Computed values

According to BEEF-vdW, MgZn₂Se₂Te (space group P3m1) has a ΔEf of -0.7 eV per atom.

At the PET-OMat-S (machine-learned potential) level, Ag₄Ge₂S₄TeSe (space group Cm) shows a ΔEf of -0.2 eV per atom.